| compound | symmetry | system | theory | remark | result |
|---|---|---|---|---|---|
| PtV3N | No. 12 | - | r2SCAN | - | mean atomic volume 11.9 Å³ per atom |
| ordered PbS0.25Te0.625Se0.125 | No. 10 | - | PET-OMAD-S (machine-learned potential) | - | shear sound speed (polycrystalline) 1.585 km s⁻¹; Debye temperature from elastic wave velocities 168.2 K |
| YHOSe | No. 11 | (100) face, 20.6 Å thick film | r2SCAN+D3(BJ)-ATM | - | CBM depth below vacuum 2.87 eV |
| GaRbF3 | No. 2 | - | PBEsol | - | ΔEf -2.58 eV atom⁻¹ |
| AlZn4Ti5 | No. 123 | (110) face, 7.9 Å thick film | HSE06 | doubtful: it includes the strain energy of another functional's geometry | surface formation energy 1.76 J m-2 |
| PdMo2Hf3 | No. 65 | (010) face, 20.6 Å thick film | PBEsol | - | workfunction 4.51 eV |
| GaScY | No. 129 | (100) face, 6.4 Å thick film | HSE06 | - | density of electronic states g(E) within roughly 0.2 eV on either side of the Fermi level 0.747 states/eV per atom |
| Ag2Cu2TeO6 | C2/m | (010) surface, 8.8 Å film | r2SCAN | not the ground state | mean nearest-neighbour distance 2.024 Å; slab thickness between the outermost nuclei 6.923 Å; minimum nearest-neighbour distance 1.923 Å |